[HSE06 on r2SCAN geometries] amorphous In-Ga-Zn oxide (In:Ga:Zn = 5:1:3), O atom (bonded to 1 Ga and 2 Zn; 3.87 Å from the defect) at interstitial H (charge +1; as a hydroxyl; nearest metals Zn at 2.3 Å, In at 2.6 Å, In at 2.7 Å, In at 2.7 Å and Zn at 3.0 Å) (remark: such values missed their lab check; a learned potential made the glass): ¹⁷O QCC (C_Q) = 4.72 MHz
[HSE06 on r2SCAN geometries] amorphous In-Ga mixed oxide with a molar In-to-Ga ratio of 1:1, O atom (bonded to 2 In and 1 Ga; 3.31 Å from the defect) at an O vacancy (charge +2; the missing O was bonded to 1 In and 2 Ga; nearest metals Ga at 1.7 Å, Ga at 1.8 Å, In at 2.1 Å, Ga at 3.0 Å and Ga at 3.2 Å) (remark: such values missed their lab check; a learned potential made the glass): ¹⁷O QCC (C_Q) = 5.65 MHz
[DFT (r2SCAN)] a-InGaZnO (In:Ga:Zn = 2:1:2), O atom (bonded to 1 In and 3 Zn; 3.07 Å from the defect) at an O vacancy holding one H (charge -1; as H on metal; the missing O was bonded to 1 In, 1 Ga and 2 Zn; nearest metals Ga at 1.5 Å, In at 1.9 Å, Zn at 2.2 Å, In at 3.0 Å and In at 3.6 Å) (remark: such values missed their lab check; a learned potential made the glass; metals trap two of the electrons, and in HSE06 such forms are almost never as stable as charge +1): ¹⁷O QCC (C_Q) = -1.54 MHz, η (EFG) = 0.67
[DFT (r2SCAN)] a-InGaZnO (In:Ga:Zn = 5:1:6), O atom (bonded to 1 Ga and 2 Zn; to 2 In, 1 Ga and 1 Zn without the defect; 2.79 Å from the defect) at an O vacancy (charge +2; the missing O was bonded to 1 In, 1 Ga and 1 Zn; nearest metals Zn at 2.4 Å, Ga at 2.7 Å, In at 2.8 Å, Zn at 3.2 Å and Zn at 3.3 Å) (remark: such values missed their lab check; a learned potential made the glass): ¹⁷O QCC (C_Q) = 4.07 MHz, η (EFG) = 0.70
[LAK on r2SCAN geometries] amorphous InGaZnO4 (cooled at 3 K/ps), O atom (of a hydroxyl; neighbours Zn at 2.02 Å (which has 4 O), In at 2.15 Å (6 O), In at 2.46 Å (6 O); H at 0.969 Å; 0.97 Å from the defect) at interstitial H (charge +1; as a hydroxyl; nearest metals Zn at 2.4 Å, In at 2.6 Å, In at 2.7 Å, In at 2.8 Å and In at 2.8 Å) (remark: such values missed their lab check; a learned potential made the glass): ¹⁷O QCC (C_Q) = -6.45 MHz, η (EFG) = 0.38
[DFT (r2SCAN)] a-InGaZnO (In:Ga:Zn = 4:1:1), O atom (bonded to 4 In and 1 Zn at 2.02 to 2.46 Å), quenched sample no. 3, free of defects (remark: such values missed their lab check; a learned potential made the glass; the sign means little, as η is near 1): ¹⁷O QCC (C_Q) = 0.86 MHz, η (EFG) = 0.95
[DFT (r2SCAN)] a-InGaZnO (In:Ga:Zn = 1:1:2), O atom (bonded to 1 In and 2 Ga; 2.92 Å from the defect) at an O vacancy (charge 0; the missing O was bonded to 1 Ga and 2 Zn; nearest metals Ga at 1.5 Å, Zn at 1.6 Å, Zn at 2.0 Å, Zn at 3.5 Å and Zn at 3.6 Å) (remark: such values missed their lab check; a learned potential made the glass): ¹⁷O QCC (C_Q) = 6.06 MHz, η (EFG) = 0.42
[r2SCAN with semicore states] a-InGaZnO (In:Ga:Zn = 10:1:1), O atom (bonded to 4 In at 2.10 to 2.35 Å), quenched sample no. 3, free of defects (remark: such values missed their lab check; a learned potential made the glass): ¹⁷O QCC (C_Q) = -2.41 MHz
[LAK on r2SCAN geometries] a-InGaZnO (In:Ga:Zn = 3:1:2), O atom (bonded to 2 In and 1 Ga; 3.38 Å from the defect) at interstitial H (charge -1; as a hydroxyl; nearest metals Zn at 2.5 Å, Ga at 2.9 Å, In at 2.9 Å, Ga at 2.9 Å and In at 3.0 Å) (remark: such values missed their lab check; a learned potential made the glass; it may ionize in a larger cell; metals trap two of the electrons, and in HSE06 such forms are almost never as stable as charge +1): ¹⁷O QCC (C_Q) = 5.31 MHz
[HSE06 on r2SCAN geometries] a-InGaZnO (In:Ga:Zn = 3:2:1), O atom (bonded to 2 In and 1 Zn at 2.06 to 2.08 Å), quenched sample no. 1, free of defects (remark: such values missed their lab check; a learned potential made the glass): ¹⁷O QCC (C_Q) = 4.84 MHz
[HSE06 on r2SCAN geometries] amorphous Ga-Zn mixed oxide with a molar Ga-to-Zn ratio of 1:5, O atom (neighbours Zn at 1.92 Å (which has 4 O), Zn at 1.93 Å (3 O), Zn at 2.00 Å (4 O), Zn at 2.03 Å (3 O); 2.46 Å from the defect) at an O vacancy holding one H (charge +1; as H on metal; the missing O was bonded to 4 Zn; nearest metals Zn at 1.7 Å, Zn at 2.1 Å, Zn at 2.7 Å, Zn at 2.7 Å and Ga at 3.2 Å) (remark: such values missed their lab check; a learned potential made the glass): ¹⁷O QCC (C_Q) = -2.02 MHz, η (EFG) = 0.44
[LAK on r2SCAN geometries] a-InGaZnO (In:Ga:Zn = 1:1:4), O atom (bonded to 4 Zn at 1.93 to 2.25 Å), quenched sample no. 1, free of defects (remark: such values missed their lab check; a learned potential made the glass): ¹⁷O QCC (C_Q) = 1.80 MHz
[r2SCAN with semicore states] glassy In2O3, O atom (bonded to 4 In at 2.07 to 2.33 Å), quenched sample no. 4, free of defects (remark: such values missed their lab check; a learned potential made the glass): ¹⁷O QCC (C_Q) = 1.47 MHz
[LAK on r2SCAN geometries] a-InGaZnO (In:Ga:Zn = 4:2:3), O atom (bonded to 1 In and 1 Ga; 3.89 Å from the defect) at an O vacancy (charge +2; the missing O was bonded to 2 In and 2 Ga; nearest metals Ga at 2.3 Å, In at 2.3 Å, Ga at 2.6 Å, In at 2.6 Å and In at 3.4 Å) (remark: such values missed their lab check; a learned potential made the glass; the sign means little, as η is near 1): ¹⁷O QCC (C_Q) = 4.87 MHz
[DFT (r2SCAN)] amorphous In-Zn mixed oxide with a molar In-to-Zn ratio of 5:1, O atom (bonded to 3 In at 2.10 to 2.15 Å), quenched sample no. 1, free of defects (remark: such values missed their lab check; a learned potential made the glass): ¹⁷O QCC (C_Q) = 5.38 MHz, η (EFG) = 0.35
[LAK on r2SCAN geometries] amorphous In-Ga mixed oxide with a molar In-to-Ga ratio of 1:5, O atom (bonded to 2 In and 2 Ga; 3.34 Å from the defect) at interstitial H (charge -1; as a hydroxyl; nearest metals Ga at 2.5 Å, In at 2.5 Å, Ga at 2.5 Å, Ga at 2.8 Å and In at 2.9 Å) (remark: such values missed their lab check; a learned potential made the glass; metals trap two of the electrons, and in HSE06 such forms are almost never as stable as charge +1): ¹⁷O QCC (C_Q) = -4.23 MHz
[LAK on r2SCAN geometries] a-InGaZnO (In:Ga:Zn = 2:1:1), O atom (bonded to 2 In and 1 Ga; 2.26 Å from the defect) at an O vacancy (charge +2; the missing O was bonded to 1 In and 2 Ga; nearest metals Ga at 2.3 Å, In at 2.5 Å, Ga at 2.6 Å, In at 3.1 Å and In at 3.6 Å) (remark: such values missed their lab check; a learned potential made the glass): ¹⁷O QCC (C_Q) = 5.35 MHz
[DFT (r2SCAN)] a-InGaZnO (In:Ga:Zn = 1:3:2), O atom (bonded to 1 In and 2 Ga at 1.80 to 2.21 Å), quenched sample no. 2, free of defects (remark: such values missed their lab check; a learned potential made the glass): ¹⁷O QCC (C_Q) = 5.52 MHz, η (EFG) = 0.46
[LAK on r2SCAN geometries] a-InGaZnO (In:Ga:Zn = 1:3:6), O atom (bonded to 1 Ga and 2 Zn; 2.64 Å from the defect) at interstitial H (charge +1; as a hydroxyl; nearest metals Zn at 2.4 Å, Zn at 2.5 Å, Zn at 2.7 Å, Ga at 2.9 Å and In at 2.9 Å) (remark: such values missed their lab check; a learned potential made the glass; the sign means little, as η is near 1): ¹⁷O QCC (C_Q) = -2.67 MHz
[r2SCAN with semicore states] glassy Ga2O3, O atom (bonded to 3 Ga at 1.78 to 1.93 Å), quenched sample no. 2, free of defects (remark: such values missed their lab check; a learned potential made the glass): ¹⁷O QCC (C_Q) = 5.29 MHz
[LAK on r2SCAN geometries] a-InGaZnO (In:Ga:Zn = 1:4:1), O atom (bonded to 2 Ga and 2 Zn; 3.78 Å from the defect) at interstitial H (charge -1; as a hydroxyl; nearest metals Ga at 2.6 Å, In at 2.7 Å, In at 2.8 Å, In at 2.9 Å and Zn at 2.9 Å) (remark: such values missed their lab check; a learned potential made the glass; metals trap two of the electrons, and in HSE06 such forms are almost never as stable as charge +1; includes a lasting rearrangement of the glass): ¹⁷O QCC (C_Q) = -2.32 MHz
[r2SCAN with semicore states] a-InGaZnO (In:Ga:Zn = 1:2:1), O atom (bonded to 2 Ga and 1 Zn at 1.84 to 1.94 Å) (the higher in coupling of 2 such), quenched sample no. 4, free of defects (remark: such values missed their lab check; a learned potential made the glass): ¹⁷O QCC (C_Q) = 5.46 MHz
[LAK on r2SCAN geometries] amorphous Ga-Zn oxide (Ga:Zn = 2:1), O atom (bonded to 2 Ga and 1 Zn at 1.81 to 2.04 Å), defect-free, quenched sample 2 (remark: such values missed their lab check; a learned potential made the glass): ¹⁷O QCC (C_Q) = 3.84 MHz
[LAK on r2SCAN geometries] amorphous In-Zn oxide (In:Zn = 1:5), O atom (bonded to 1 In and 3 Zn; 2.90 Å from the defect) at an O vacancy holding one H (charge -1; as H on metal; the missing O was bonded to 4 Zn; nearest metals Zn at 1.8 Å, Zn at 1.9 Å, Zn at 2.1 Å, Zn at 2.7 Å and Zn at 3.1 Å) (remark: such values missed their lab check; a learned potential made the glass; it may ionize in a larger cell; metals trap two of the electrons, and in HSE06 such forms are almost never as stable as charge +1): ¹⁷O QCC (C_Q) = 2.49 MHz